First-principles data

At the r2SCAN level, Sr2Ca2In2N [I41/amd] shows a density of 4.30 g/cc, a decomposition energy (negative if stable) of 10 meV per atom, an energy of cohesion of 3.19 eV atom⁻¹ and a Fermi-level density of states of 0.31 per eV per atom.

According to r2SCAN, PdSe2 [C2/c] has a magnetic moment of 0.00 Bohr magnetons per atom.

According to r2SCAN+rVV10, zinc-blende magnesium selenide has an electron DOS mass of 0.22 m_e, a m*$_{DOS}$,h of 4.92 m_e, a closest approach in energy of the next band to the lowest conduction band in the vicinity of the CBM of 4.31 eV, a minimum directional electron effective mass of 0.22 m_e, a m*$_e$ along the heaviest axis of 0.22 m_e and an absolute CBM offset between spin channels of 0.00 eV.

According to r2SCAN, Rh$_2$ZnGa [No. 123] has a modulus of rigidity of 95 GPa and a Young's modulus (Y) of 246 GPa.

At the r2SCAN level, InZr$_3$N$_2$ [No. 187] shows a modulus of rigidity of 99 GPa and a Young's modulus (Y) of 247 GPa.

At the r2SCAN level, Ta2Nb5W5 [C2/m] shows a magnetic moment of 0.00 Bohr magnetons per atom.

According to BEEF-vdW against the same mixture relaxed again, LuAM (LuAM) (compare: mixture) has a ΔE vs. competing-phase mixture (BEEF-vdW) of 22 meV per atom.

At the r2SCAN level, a (301)-oriented surface of Zr$_5$Hg$_3$ [No. 140] shows a work function of 3.76 eV.

At the r2SCAN level, the (201) surface of Ba15CaO4F24 [Cm] shows a surface energy per unit area of 0.38 J/m2.

At the the study of adsorption in HSE06+D4 (starting from r2SCAN's structures) level, a (011)-oriented surface of ordered Ba$_{0.5}$Ca$_{0.5}$O [No. 62] shows a F* adsorption energy ΔE$_{ads}$ (hybrid DFT, HSE06+D4) of -0.457 eV.

According to r2SCAN, a (110)-oriented surface of La$_4$Sb$_3$ [No. 220] has a surface energy per unit area of 0.90 J/m2.

At the the study of doping limits (r2SCAN, against HSE06's band edges) level, CdIn$_2$SiSb$_4$ [No. 121] shows an n-type pinning energy below the CBM of 0.222 eV and a p-type pinning level E$_{pin}$ − E$_{VBM}$ of 0.03 eV.

According to HSE06, SrSn(PO$_4$)$_2$ [No. 15] has a formation energy per atom of -2.47 eV atom⁻¹.

According to the study of doping limits (r2SCAN+rVV10, against HSE06's band edges), zinc diazide (Zn(N$_3$)$_2$) [No. 14] has an n-type pinning energy below the CBM of 1.72 eV and a p-type pinning level E$_{pin}$ − E$_{VBM}$ of 2.93 eV.

At the r2SCAN+rVV10, against HSE06's band edges level, Ga$_{i}$ in Mg$_2$CdSe$_3$ [No. 9] shows a depth of the deepest CTL from the closest band edge of 0.97 eV.

According to r2SCAN+rVV10, cadmium phosphorus triselenide (Cd$_2$P$_2$Se$_6$) [No. 148] has a bulk modulus B of 28 GPa.

At the r2SCAN level, a (221)-oriented surface of L12 lanthanum tristannide shows a surface energy per unit area of 0.59 J/m2.

According to r2SCAN, SrCuSn$_3$ [No. 65] has a density of 6.45 g/cc, a decomposition energy (negative if stable) of 8 meV per atom, an energy of cohesion of 3.46 eV atom⁻¹ and a Fermi-level density of states of 0.32 per eV per atom.

At the the study of a defect (r2SCAN, against HSE06's band edges) level, Mg on Cu's site in Sm3Cu3Sb4 [I-43d] shows a defect formation energy for a midgap Fermi level, minimized over the allowed atomic chemical potentials of 1.76 eV.

According to r2SCAN+U, double perovskite LiLa$_2$RuO$_6$ has a formation energy per atom of -2.72 eV atom⁻¹.

At the RPBE level, a (001)-oriented surface of LaAlSi [No. 109] shows an E$_{ads}$ of CO (RPBE) of -1.26 eV.

At the r2SCAN+rVV10 level, Y3Te2 [Pnma] shows a magnetic moment of 0.00 Bohr magnetons per atom.

At the r2SCAN level, TmCuAgIn [F-43m] shows an average volume per atom of 18.9 Å³/atom.

At the G0W0 with the Bethe-Salpeter equation (from r2SCAN) level, La2O2Te [I4/mmm] (remark: estimated for the indirect exciton, with the direct one at 3.68 eV) shows a calculated G0W0+BSE optical gap of 3.09 eV.

According to the RPA on parting layers (on PBEsol's orbitals, with r2SCAN+rVV10's spacing and relaxation), Li$_4$OI$_2$ [No. 139] has an exfoliation energy per unit area at the RPA level of 11.9 meV/Å^2.

At the r2SCAN level, Ti$_3$GaC$_2$ MAX phase (face: (0 0 1)) shows an E$_{surf}$ of the energetically most favourable (001) termination of 1.77 J/m2 and a work function of the most stable (001) termination of 4.53 eV.

At the r2SCAN level, moganite (silicon(IV) oxide) [No. 15] shows a density of 2.63 g/cc, a decomposition energy (negative if stable) of -388 meV per atom and an energy of cohesion of 6.47 eV atom⁻¹. In experiments on SiO2 (hexagonal), the density is 2650 kg/m³ (298 K). In experiments on SiO2 (phase not stated), the cohesive energy is 6.416 eV per atom (atomisation enthalpy).

At the r2SCAN level, a (101)-oriented surface of zirconium orthogermanate (ZrGeO$_4$) [No. 113] shows a surface energy per unit area of 0.78 J/m2.

According to r2SCAN, Ta$_3$Ga [No. 86] has a modulus of rigidity of 80 GPa and a Young's modulus (Y) of 211 GPa.

At the r2SCAN+rVV10 level, Ni(C$_2$H$_3$N)$_2$Br$_2$·4H$_2$O [No. 14] shows a modulus of rigidity of 6 GPa and a Young's modulus (Y) of 17 GPa.

According to r2SCAN+U, Zn$_4$V$_2$O$_9$ [No. 4] has a surface oxygen vacancy formation energy of 3.67 eV.

At the HSE06 level, Ta$_3$AlN [No. 63] shows a calculated bandgap of 0.00 eV.